{"formula": "keatite (SiO2)", "case": "Ga_Si (site 1 of 2), 1 in 12", "xc": "PBEsol+D3(BJ)", "remark": "doubtful: it includes the strain energy of another functional's geometry", "ΔE_sub [eV]": 5.9}
{"formula": "Co7Ge3Si", "sg": "P3m1", "case": "Fe substituting for Co (next to 6 Co, 2 Ge and 3 Si), 1 in 21", "xc": "r²SCAN+rVV10", "remark": "doubtful: it includes the strain energy of another functional's geometry", "ΔE_sub [eV]": 0.1}
{"formula": "Ru5CuAl6", "sg": "C2/m", "case": "Si_Al (next to 6 Al, 2 Cu and 6 Ru), 1 in 12", "xc": "r²SCAN+SOC", "ΔE_sub [eV]": -0.3}
{"formula": "auricupride (AuCu3)", "case": "Co_Au, 1 in 8", "xc": "GAM", "remark": "doubtful: it includes the strain energy of another functional's geometry", "ΔE_sub [eV]": 0.8}
{"formula": "CaNbIr2Al", "sg": "I-4m2", "case": "Ge substituting for Al, 1 in 5", "xc": "PBEsol", "ΔE_sub [eV]": 0.4}
{"formula": "SnSi5Ge6", "sg": "P2", "case": "As_Ge (next to 3 Si and 1 Sn), 1 in 12", "xc": "LDA+SOC", "remark": "doubtful: it includes the strain energy of another functional's geometry", "ΔE_sub [eV]": 0.4}
{"formula": "Ta3B4", "sg": "Immm", "case": "Ca substituting for Ta (7-fold site), 1 in 15", "xc": "HSE06", "remark": "doubtful: it includes the strain energy of another functional's geometry", "ΔE_sub [eV]": 3.1}
{"formula": "half-Heusler MgNiSb", "case": "Cd_Mg, 1 in 8", "xc": "BLYP", "remark": "doubtful: it includes the strain energy of another functional's geometry", "ΔE_sub [eV]": 1.0}
{"formula": "Ac2GeI2", "sg": "R-3m", "case": "As_Ge, 1 in 7", "xc": "rev-vdW-DF2", "ΔE_sub [eV]": -1.6}
{"formula": "Ag2SnSe3", "sg": "Fdd2", "case": "Cd substituting for Ag (site 1 of 3), 1 in 8", "xc": "HSE06", "remark": "doubtful: it includes the strain energy of another functional's geometry", "ΔE_sub [eV]": -0.3}
{"formula": "Hf5ZrC4N2", "sg": "P3m1", "case": "S_C (site 1 of 4), 1 in 16", "xc": "TM", "remark": "doubtful: it includes the strain energy of another functional's geometry", "ΔE_sub [eV]": 1.0}
{"formula": "YRu4Sn6", "sg": "I-42m", "case": "Si substituting for Sn (site 1 of 2), 1 in 18", "xc": "MACE-MPA-0 (machine-learned potential)", "ΔE_sub [eV]": -0.1}
{"formula": "layered LiRhO2", "sg": "R-3m", "case": "Na substituting for Li, 1 in 13", "xc": "WC", "remark": "doubtful: it includes the strain energy of another functional's geometry", "ΔE_sub [eV]": 0.6}
{"formula": "In8Te3Se3S2", "sg": "Pm", "case": "Ga_In (site 7 of 8), 1 in 16", "xc": "HSE06+D3(BJ)", "remark": "doubtful: it includes the strain energy of another functional's geometry", "ΔE_sub [eV]": 0.1}
{"formula": "4Hc-TaSe2", "sg": "P63mc", "case": "Na_Ta (site 1 of 2), 1 in 12", "xc": "PET-OMat-S (machine-learned potential)", "remark": "doubtful: it includes the strain energy of another functional's geometry", "ΔE_sub [eV]": 1.9}
{"formula": "ordered Ga0.75Al0.25P", "sg": "I212121", "case": "In_Al, 1 in 4", "xc": "optB88-vdW", "remark": "doubtful: it includes the strain energy of another functional's geometry", "ΔE_sub [eV]": 1.3}